DFT results

* amorphous In-Zn oxide (In:Zn = 1:3), Zn atom (bonded to 4 O; 3.53 Å from the defect) at an O vacancy (charge +2; the missing O was bonded to 1 In and 2 Zn; nearest metals Zn at 2.2 Å, In at 2.2 Å, Zn at 2.2 Å, Zn at 2.5 Å and Zn at 2.8 Å): LAK on r²SCAN geometries (remark: such values missed their lab check; a learned potential made the glass) quadrupole coupling C_Q of ⁶⁷Zn -16.8 MHz